{"compound": "Ti3Ru", "space_group": "P4/mmm", "method": "RPA@r²SCAN", "energy relative to the Immm structure [meV/atom]": 36.84}